First-principles data

At the r2SCAN+rVV10 level, InSbSe [P-3m1, #164] shows a shear modulus of 15 GPa and a Young's modulus of 37 GPa.
According to r2SCAN, the (0 0 1) face of barium yttrium fluoride (Ba2YF7) [C2/c, #15] has a surface energy of 0.54 J/m².
According to r2SCAN+rVV10, the (2 0 1) face of mercury indium telluride (Hg2In5Te2) [Cmce, #64] has a surface energy of 0.48 J/m².
At the Boltzmann equation in r2SCAN, with Cd's mass set to 40.1 level, spinel cadmium indate (temperature: 300, mass of: Cd, mass: 40.1) shows a mean lattice thermal conductivity at 300 K by the Boltzmann equation in r2SCAN, with one element's mass changed of 18.89 W/(m K), a lattice thermal conductivity in its best direction at 300 K by the Boltzmann equation in r2SCAN, with one element's mass changed of 18.89 W/(m K), a lattice thermal conductivity in its worst direction at 300 K by the Boltzmann equation in r2SCAN, with one element's mass changed of 18.89 W/(m K), a ratio of the best direction's lattice thermal conductivity to the worst's at 300 K by the Boltzmann equation in r2SCAN, with one element's mass changed of 1.00, a mean lattice thermal conductivity with one isotope of each element at 300 K by the Boltzmann equation in r2SCAN, with one element's mass changed of 18.94 W/(m K) and a mean width of the phonons, as a share of their frequency, at 300 K by the Boltzmann equation in r2SCAN, with one element's mass changed of 1.38 %.